We ran DFT (r2SCAN) on Y2RuGa (space group No. 123) and found that its imaginary part of the interband dielectric function at 3 eV is 15 and its imaginary part of the interband dielectric function at 5 eV is 8.2.
We ran DFT (r2SCAN) on LaNiIrSnP (space group No. 129) and found that its imaginary part of the interband dielectric function at 0.5 eV is 17, its imaginary part of the interband dielectric function at 0.75 eV is 14, its imaginary part of the interband dielectric function at 1 eV is 18, its imaginary part of the interband dielectric function at 1.25 eV is 20, its imaginary part of the interband dielectric function at 1.5 eV is 21 and its imaginary part of the interband dielectric function at 2 eV is 25.
We ran DFT (r2SCAN) on SrMg4Cu (space group No. 51) and found that its imaginary part of the interband dielectric function at 3 eV is 4.6 and its imaginary part of the interband dielectric function at 5 eV is 2.0.
When Ni3AuC (space group Pm-3m) is calculated with DFT (r2SCAN), the imaginary part of the interband dielectric function at 0.5 eV is 72, the imaginary part of the interband dielectric function at 0.75 eV is 73, the imaginary part of the interband dielectric function at 1 eV is 45, the imaginary part of the interband dielectric function at 1.25 eV is 32, the imaginary part of the interband dielectric function at 1.5 eV is 18 and the imaginary part of the interband dielectric function at 2 eV is 20.
When ScCmO4 (space group No. 123) is calculated with DFT (r2SCAN), the imaginary part of the interband dielectric function at 0.5 eV is 13, the imaginary part of the interband dielectric function at 0.75 eV is 8.4, the imaginary part of the interband dielectric function at 1 eV is 6.2, the imaginary part of the interband dielectric function at 1.25 eV is 6.0, the imaginary part of the interband dielectric function at 1.5 eV is 5.1 and the imaginary part of the interband dielectric function at 2 eV is 5.0.
When Sr2Pt4Ge3Bi (space group No. 115) is calculated with DFT (r2SCAN), the imaginary part of the interband dielectric function at 0.5 eV is 50, the imaginary part of the interband dielectric function at 0.75 eV is 46, the imaginary part of the interband dielectric function at 1 eV is 36, the imaginary part of the interband dielectric function at 1.25 eV is 23, the imaginary part of the interband dielectric function at 1.5 eV is 18 and the imaginary part of the interband dielectric function at 2 eV is 15.
We ran DFT (r2SCAN) on Y4NiAl12 (space group No. 229) and found that its imaginary part of the interband dielectric function at 0.5 eV is 73, its imaginary part of the interband dielectric function at 0.75 eV is 66, its imaginary part of the interband dielectric function at 1 eV is 39, its imaginary part of the interband dielectric function at 1.25 eV is 29, its imaginary part of the interband dielectric function at 1.5 eV is 27 and its imaginary part of the interband dielectric function at 2 eV is 25.
When La2MnAuC (space group No. 123) is calculated with DFT (r2SCAN), the imaginary part of the interband dielectric function at 3 eV is 8.2 and the imaginary part of the interband dielectric function at 5 eV is 7.8.
When Sr6Au2Ga (space group No. 69) is calculated with r²SCAN+rVV10, the imaginary part of the interband dielectric function at 3 eV is 3.0 and the imaginary part of the interband dielectric function at 5 eV is 3.7.
We ran DFT (r2SCAN) on Ta2FeNi9 (space group No. 123) and found that its imaginary part of the interband dielectric function at 0.5 eV is 19, its imaginary part of the interband dielectric function at 0.75 eV is 25, its imaginary part of the interband dielectric function at 1 eV is 34, its imaginary part of the interband dielectric function at 1.25 eV is 51, its imaginary part of the interband dielectric function at 1.5 eV is 50 and its imaginary part of the interband dielectric function at 2 eV is 36.
We ran DFT (r2SCAN) on Y2Rh2Pd (space group No. 127) and found that its imaginary part of the interband dielectric function at 0.5 eV is 34, its imaginary part of the interband dielectric function at 0.75 eV is 37, its imaginary part of the interband dielectric function at 1 eV is 32, its imaginary part of the interband dielectric function at 1.25 eV is 28, its imaginary part of the interband dielectric function at 1.5 eV is 29 and its imaginary part of the interband dielectric function at 2 eV is 28.
We ran DFT (r2SCAN) on Fe3Co (space group No. 129) and found that its imaginary part of the interband dielectric function at 0.5 eV is 25, its imaginary part of the interband dielectric function at 0.75 eV is 19, its imaginary part of the interband dielectric function at 1 eV is 21, its imaginary part of the interband dielectric function at 1.25 eV is 23, its imaginary part of the interband dielectric function at 1.5 eV is 21 and its imaginary part of the interband dielectric function at 2 eV is 17.
When CaZn3Ga2 (space group No. 71) is calculated with DFT (r2SCAN), the imaginary part of the interband dielectric function at 0.5 eV is 67, the imaginary part of the interband dielectric function at 0.75 eV is 47, the imaginary part of the interband dielectric function at 1 eV is 39, the imaginary part of the interband dielectric function at 1.25 eV is 33, the imaginary part of the interband dielectric function at 1.5 eV is 32 and the imaginary part of the interband dielectric function at 2 eV is 33.
We ran DFT (r2SCAN) on FeCo8 (space group No. 139) and found that its imaginary part of the interband dielectric function at 0.5 eV is 52, its imaginary part of the interband dielectric function at 0.75 eV is 30, its imaginary part of the interband dielectric function at 1 eV is 24, its imaginary part of the interband dielectric function at 1.25 eV is 21, its imaginary part of the interband dielectric function at 1.5 eV is 22 and its imaginary part of the interband dielectric function at 2 eV is 22.
We ran DFT (r2SCAN) on MgZn2Ga (space group No. 63) and found that its imaginary part of the interband dielectric function at 3 eV is 17 and its imaginary part of the interband dielectric function at 5 eV is 2.5.
We ran DFT (r2SCAN) on LaY5Ag4 (space group No. 123) and found that its imaginary part of the interband dielectric function at 0.5 eV is 83, its imaginary part of the interband dielectric function at 0.75 eV is 59, its imaginary part of the interband dielectric function at 1 eV is 29, its imaginary part of the interband dielectric function at 1.25 eV is 19, its imaginary part of the interband dielectric function at 1.5 eV is 14 and its imaginary part of the interband dielectric function at 2 eV is 11.
When La2ScRh4P3 (space group No. 115) is calculated with DFT (r2SCAN), the imaginary part of the interband dielectric function at 3 eV is 16 and the imaginary part of the interband dielectric function at 5 eV is 9.5.
When La2Ni3Ga2 (space group No. 63) is calculated with DFT (r2SCAN), the imaginary part of the interband dielectric function at 0.5 eV is 76, the imaginary part of the interband dielectric function at 0.75 eV is 52, the imaginary part of the interband dielectric function at 1 eV is 39, the imaginary part of the interband dielectric function at 1.25 eV is 32, the imaginary part of the interband dielectric function at 1.5 eV is 28 and the imaginary part of the interband dielectric function at 2 eV is 21.
When TiPt7Si2 (space group No. 139) is calculated with DFT (r2SCAN), the imaginary part of the interband dielectric function at 0.5 eV is 24, the imaginary part of the interband dielectric function at 0.75 eV is 29, the imaginary part of the interband dielectric function at 1 eV is 28, the imaginary part of the interband dielectric function at 1.25 eV is 27, the imaginary part of the interband dielectric function at 1.5 eV is 35 and the imaginary part of the interband dielectric function at 2 eV is 36.
When Y6GaS4 (space group No. 63) is calculated with DFT (r2SCAN), the imaginary part of the interband dielectric function at 0.5 eV is 68, the imaginary part of the interband dielectric function at 0.75 eV is 37, the imaginary part of the interband dielectric function at 1 eV is 27, the imaginary part of the interband dielectric function at 1.25 eV is 22, the imaginary part of the interband dielectric function at 1.5 eV is 16 and the imaginary part of the interband dielectric function at 2 eV is 11.
When Ca2IrGa12 (space group No. 123) is calculated with DFT (r2SCAN), the imaginary part of the interband dielectric function at 3 eV is 18 and the imaginary part of the interband dielectric function at 5 eV is 6.3.
When Zr3NiRh2Al3 (space group P-62m) is calculated with DFT (r2SCAN), the imaginary part of the interband dielectric function at 3 eV is 15 and the imaginary part of the interband dielectric function at 5 eV is 9.7.
We ran DFT (r2SCAN) on YHf2Pt2 (space group No. 139) and found that its imaginary part of the interband dielectric function at 3 eV is 7.1 and its imaginary part of the interband dielectric function at 5 eV is 8.2.
We ran DFT (r2SCAN) on Mn2Ru (space group No. 227) and found that its imaginary part of the interband dielectric function at 3 eV is 23 and its imaginary part of the interband dielectric function at 5 eV is 11.
We ran DFT (r2SCAN) on Zr2NiIr3Si4 (space group No. 115) and found that its imaginary part of the interband dielectric function at 3 eV is 13 and its imaginary part of the interband dielectric function at 5 eV is 9.2.
When TaFeCoPt (space group No. 47) is calculated with DFT (r2SCAN), the imaginary part of the interband dielectric function at 0.5 eV is 14, the imaginary part of the interband dielectric function at 0.75 eV is 14, the imaginary part of the interband dielectric function at 1 eV is 20, the imaginary part of the interband dielectric function at 1.25 eV is 28, the imaginary part of the interband dielectric function at 1.5 eV is 35 and the imaginary part of the interband dielectric function at 2 eV is 38.
When Ca2MgAu3Ga4 (space group No. 115) is calculated with DFT (r2SCAN), the imaginary part of the interband dielectric function at 3 eV is 8.4 and the imaginary part of the interband dielectric function at 5 eV is 5.3.
We ran DFT (r2SCAN) on Ba4PtAu2 (space group No. 12) and found that its imaginary part of the interband dielectric function at 0.5 eV is 45, its imaginary part of the interband dielectric function at 0.75 eV is 28, its imaginary part of the interband dielectric function at 1 eV is 19, its imaginary part of the interband dielectric function at 1.25 eV is 17, its imaginary part of the interband dielectric function at 1.5 eV is 15 and its imaginary part of the interband dielectric function at 2 eV is 6.2.
We ran DFT (r2SCAN) on Zr4AuC2Sb (space group P-6m2) and found that its imaginary part of the interband dielectric function at 0.5 eV is 99, its imaginary part of the interband dielectric function at 0.75 eV is 52, its imaginary part of the interband dielectric function at 1 eV is 36, its imaginary part of the interband dielectric function at 1.25 eV is 27, its imaginary part of the interband dielectric function at 1.5 eV is 21 and its imaginary part of the interband dielectric function at 2 eV is 15.
When Ca2RhSn8 (space group No. 123) is calculated with DFT (r2SCAN), the imaginary part of the interband dielectric function at 3 eV is 13 and the imaginary part of the interband dielectric function at 5 eV is 5.4.
When Sr2Ir3Ge5 (space group Ibam) is calculated with DFT (r2SCAN), the imaginary part of the interband dielectric function at 3 eV is 11 and the imaginary part of the interband dielectric function at 5 eV is 10.
When NiIrSi2 (space group No. 26) is calculated with DFT (r2SCAN), the imaginary part of the interband dielectric function at 3 eV is 15 and the imaginary part of the interband dielectric function at 5 eV is 12.